First-principles data

Si(001)-2×1 surface without adsorbates, band of the symmetric Si-H stretch of SiH3 bonded to Ge (one mode per cell) at the reacting site after the step SiH4(g) → SiH3* + H* (at neighbouring atoms of two dimers in one row (bare Ge and bare Ge)), lateral cell size 2.4 nm²; rev-vdW-DF2 (remark: not checked against measurements; the product may have lower forms); absolute IR intensity A per cell (E-field perpendicular to the surface): 17 km/mol